Calculated properties

bare GaAs(110), surface Ga atom (bonded to 3 As, and to N of the adsorbate; 0.4 Å below the adsorbate-free surface's top heavy atom) beside the adsorbed product of the step N2H4 → NHNH2* + H* (N2H4 dissociates at a bond to H), coverage 0.74 per nm²
functional: HSE06 ΔSCF on r²SCAN+rVV10 geometries
remark: its lab check passed, but had no case like this; the product may have lower forms
EB(Ga 2p3/2) − EB(substrate Ga 2p3/2): 0.35 eV

4H-carborundum, Sc_Si–C_i pair, 4H polytype, charge -2, spin 1/2, on the quasi-cubic site of Si, about Cs symmetry, nucleus: C with 1 C at 1.39 Å, 2 Si at 1.73 to 1.86 Å and 1 Sc at 2.11 Å, part of the defect and with the most spin, mean of 2 alike
functional: HSE06
¹³C hyperfine A-tensor eigenvalue closest to zero: -10.5 MHz
middle principal component of the carbon-13 HFC tensor (ordered by magnitude): -11.6 MHz
¹³C hyperfine tensor eigenvalue with the largest absolute value: 62.8 MHz
core-polarization contribution to the ¹³C isotropic hyperfine coupling constant: -27.4 MHz

aqueous YF2(H2O)-OY(OH)2(H2O) + H2O2 reaction (Y–O cleaved, etchant O–O bond preserved, Y2O3 cluster model), plus 3 explicit H2O, etchant conc. 1 M, route beginning with attachment of the incoming group to the metal
functional: r²SCAN-D4/SMD//B3LYP-D4
remark: this method missed its lab check; in ωB97M-V/SMD it lies below a neighboring minimum, so is no barrier from that side; includes the metal's uptake of water; the metal may hold too few waters; forms with a further bridge, which can be much lower, were left out
free energy of the hydrogen-transfer transition state TS2 with respect to the isolated reactants at 25 °C: -93.8 kJ/mol
free energy of the H-transfer transition state TS3 relative to the isolated reactants at 25 °C: -109.6 kJ/mol

(10-10)-oriented AlN surface, otherwise free of adsorbates, reaction C2H5* + H* → C2H6(g) (recombinative desorption) at two top atoms that face each other across a trough (Al-C2H5 and N-H), in-plane supercell area of 1.23 nm²
functional: rev-vdW-DF2//r²SCAN+rVV10
remark: not checked against measurements; the initial surface has a lower form
energy of the separated products relative to the initial state: 1.01 eV

clean α-Al2O3(0001), C atom (bonded to 3 H and C; C-C 1.54 Å) of intact adsorbed Ta(NtBu)(NEt2)3, coverage = 0.73/nm2
functional: HSE06 ΔSCF on r²SCAN+rVV10 geometries
remark: not checked against measurements; partly dissociated, with a bond stretched by over 18%
core-level C 1s binding-energy shift (relative to C bonded to 3 H and C in gaseous Ta(NtBu)(NEt2)3, 1.53 Å from its heavy neighbour): 0.77 eV

gaseous CH2SiH3, name: silylmethyl radical
functional: G0W0@ωB97X-D3(BJ)//ωB97X-D3(BJ)
remark: not checked against measurements
BE of occupied level 1 (levels counted from the highest, degeneracies grouped): 9.6 eV
BE of occupied level 2 (levels counted from the highest, degeneracies grouped): 12.5 eV
BE of occupied level 3 (levels counted from the highest, degeneracies grouped): 12.5 eV
BE of occupied level 4 (levels counted from the highest, degeneracies grouped): 12.9 eV
BE of occupied level 5 (levels counted from the highest, degeneracies grouped): 15.0 eV
BE of occupied level 6 (levels counted from the highest, degeneracies grouped): 15.4 eV

Ti at the Ir(111)/TiN(001) coincidence interface, areal solute density 1/1.02 nm⁻², commensurate 16:11 surface cells, θ = 4.3°, ε(TiN) = 3.6%, 0.3%
functional: RPBE
remark: the same calculation in r2SCAN missed its lab check; an idealized interface, with no sites tried inside the TiN
change in Griffith work of interfacial separation per solute atom (Rice-Wang, negative if embrittling), solute on the iridium fracture surface: -0.11 eV

amorphous In-Zn oxide (In:Zn = 1:2), O atom (bonded to 1 In and 3 Zn; 3.65 Å from the defect) at interstitial H (charge -1; as a hydroxyl; nearest metals Zn at 2.5 Å, Zn at 2.5 Å, In at 2.7 Å, In at 2.9 Å and Zn at 3.0 Å)
functional: HSE06 on r²SCAN geometries
remark: such values missed their lab check; a learned potential made the glass; it may ionize in a larger cell; metals trap two of the electrons, and in HSE06 such forms are almost never as stable as charge +1; includes a lasting rearrangement of the glass; the sign means little, as η is near 1
nuclear quadrupole coupling constant C_Q of ¹⁷O: 1.70 MHz

uncovered (0001) face of ruthenium, band of the bend of CH bonded to two C and Ru (mixed with the C-C stretch of CH3 bonded to C; the 2nd highest in wavenumber of 4 such; 2 modes per cell) at the reacting site after the step Cu(acac)2 → Cu(acac)* + acac*, in-plane cell area of 1.0 nm²
functional: r²SCAN+rVV10
remark: such values missed their lab check in r2SCAN+rVV10; the product may have lower forms
harmonic vibrational frequency of the band's lowest mode: 1155 1/cm
ν̃_harm of the band's highest-wavenumber component: 1170 1/cm

Si0.5Ge0.5(100)-p(2×2) (clean, asymmetric-dimer model), I atom (bonded to Si) of intact adsorbed SiH2I2, coverage = 0.82/nm2
functional: PBEsol ΔSCF on r²SCAN+rVV10 geometries
remark: its lab check passed, but had no case like this; one random arrangement of the alloy; at best metastable, as a reacted form is lower; less sure, as electrons probably drifted into a level that the hole pulls down
I 3d5/2 binding energy (referenced to the vacuum level of the adsorbate-free surface, calibrated to one measured line): 625.56 eV

amorphous In-Ga oxide (In:Ga = 3:1), In atom (bonded to 6 O; 3.18 Å from the defect) at interstitial H (charge -1; as a hydroxyl; nearest metals In at 2.5 Å, In at 2.5 Å, In at 2.6 Å, In at 2.8 Å and In at 3.2 Å)
functional: r2SCAN
remark: not checked against measurements; a learned potential made the glass; metals trap two of the electrons, and in HSE06 such forms are almost never as stable as charge +1; includes a lasting rearrangement of the glass; without the cell's charged background, about 0.2 eV higher per unit of positive charge; with the core hole its sign may differ
initial-state indium 1s core-electron binding energy minus its mean value in the film without defects: -0.74 eV
initial-state In 1s core-level shift (CLS) from the same atom's binding energy in the pristine structure: -0.16 eV

ordered Hf0.5Zr0.5O2 (No. 4), Cd_Hf defect, chemically ordered alloy
functional: DD-RSH-CAM
nearest-neighbour Cd–O distance, charge state 0: 2.13 Å
displacement of Cd from the lattice site in charge state 0: 0.10 Å
nearest-neighbour Cd–O distance, charge state -2: 2.15 Å
displacement of Cd from the lattice site in charge state -2: 0.08 Å

trinickel silicide (No. 221), ruthenium diffusing by the vacancy mechanism, on the Ni sublattice, in a pair with one Ni vacancy
functional: RPBE on r²SCAN geometries
remark: not checked against measurements
solute–vacancy binding energy (positive = attractive): 0.14 eV

amorphous indium-zinc oxide (1:3 In:Zn), O atom (of a hydroxyl; neighbours Zn at 2.07 Å (which has 4 O), In at 2.22 Å (6 O), In at 2.35 Å (6 O); H at 0.974 Å; 0.97 Å from the defect) at interstitial H (charge +1; as a hydroxyl; nearest metals Zn at 2.4 Å, In at 2.5 Å, Zn at 2.5 Å, In at 2.6 Å and Zn at 3.0 Å), broadened by 1 eV, energy scale aligned to the experimental peak of ZnO
functional: r²SCAN with a full core hole
remark: not checked against measurements; a learned potential made the glass
oxygen K-edge photoabsorption cross section at peak 1 of 3: 1.57 Mb
peak absorption cross section at the oxygen K edge (2nd peak out of 3): 0.98 Mb
oxygen K-edge X-ray absorption cross section at peak 3 of 3: 0.41 Mb

uncovered (110) face of tungsten, intact adsorbed EtI, coverage = 0.88/nm2
functional: r²SCAN on r²SCAN+rVV10 geometries
remark: at best metastable, as a reacted form is lower
work function after adsorption: 3.95 eV

ferroelectric lithium metatantalate (No. 161), Er_Ta defect, Δμi = 0 for all elements, relative to the elemental phases
functional: r²SCAN with HSE06 band edges
remark: the guest's 4f shell is frozen; not checked against measurements
defect formation energy at mid-gap: 1.62 eV
lowest-formation-energy charge state at midgap: -2 e

sixth transition state in the aqueous cleavage of the Si-N bond of Si(NH2)2F-N(SiH3)2 (a cluster model of silicon nitride) by water (helped by NH3), 3 further explicit waters, etchant at 1 mol/L, associative path; at this point: H transfer
functional: ωB97M-V/SMD//B3LYP-D4
Wiberg bond order between the central Si and the leaving N: 0.47
intrinsic atomic orbital partial charge on the central silicon atom: 1.80 e
partial charge on the leaving nitrogen from intrinsic atomic orbital analysis: -1.16 e

AlCl3* → AlCl2* + Cl* on Al-terminated RuAl(100) with 14.9 Al/nm² preadsorbed, in-plane cell area 1.07 nm²
functional: optB88-vdW//rev-vdW-DF2
remark: the same calculation in rev-vdW-DF2 missed its lab check on clean surfaces' barriers; the layer is metastable; the clean surface's value is doubtful
coverage-induced shift of the transition-state energy from its clean-surface value, both relative to the gas phase: 0.75 eV

the aqueous oxidation of the Si-C bond of Si(OH)F2-CH2SiH3 (a cluster model of SiC or SiCO) by HO2⁻, 3 further explicit waters, etchant at 1 mol/L, multistep oxidation
functional: ωB97M-V/SMD//B3LYP-D4
remark: this method missed its lab check; probably too high, as this functional overestimates saddles with a long O-O bond
TS2 electronic energy relative to separated reactants (C-O forms, Si-C breaks, O-O breaks): 33.7 kJ/mol

a-InGaZnO (In:Ga:Zn = 3:2:1), Ga atom (bonded to 4 O at 1.82 to 1.88 Å), no defects, quench #4
functional: r²SCAN with semicore states
remark: such values missed their lab check; a learned potential made the glass
⁷¹Ga C_Q: 10.9 MHz

Fd-3m Si with [Ti_Si] = 1.5×10²¹ cm⁻³ (3.12% of lattice sites), periodically repeated neutral dopants, lattice constants fixed at the undoped r2SCAN values, no SOC
functional: TASK on r²SCAN geometries
remark: not checked against measurements
free carriers per dopant in the host bands: 0.00

reaction Ti(CH3)2Cp2* → Ti(cyclo[CCHCHCHCH])(CH3)2(Cp)* + H* on Si/Ti-terminated C54-TiSi2(131) (axes a < b < c)
functional: harmonic transition-state theory on RPBE//rev-vdW-DF2
base-10 logarithm of the forward reaction rate constant in s⁻¹ at 200 °C: 2.8
base-10 logarithm of the forward reaction rate constant in s⁻¹ at 300 °C: 4.5
base-10 logarithm of the forward reaction rate constant in s⁻¹ at 400 °C: 5.8
log10 of the reactive sticking coefficient at 300 °C: -9.9

polar o-phase (Pca21) ZrO2 containing uncompensated O vacancies at a site concentration of 1.56%, (111) film, -2% biaxial strain, Zr32O63 supercell, uniform switching with polar and spacer layers exchanging roles
functional: PBEsol
remark: not checked against measurements
polarisation switching barrier: 31.9 meV per formula unit
reaction energy of polarization switching, E_final − E_initial, without dopant rearrangement: 6.8 meV per formula unit
half the switched polarization along c: 59.3 μC/cm2

monoclinic hafnium dioxide, S_O–W_Hf pair, charge 0, spin 1, on the O site with 3 Hf at a mean 2.08 Å, about C1 symmetry, nucleus: W with 6 O at 2.07 to 2.18 Å and 1 S at 2.28 Å, part of the defect and with the most spin
functional: HSE06
remark: transition-metal guests' couplings missed their lab check; much of the isotropic part may be the PAW potential's error; the PAW potential made test molecules' isotropic parts too large; the orbital term is left out, and may be large; the isotropic part lacks core polarization; in a test radical the isotropic part was over 25% off the all-electron value
tungsten-183 principal hyperfine parameter of least magnitude: -142 MHz
¹⁸³W hyperfine tensor principal value of intermediate magnitude: -171 MHz
largest-magnitude ¹⁸³W HFC principal component: -174 MHz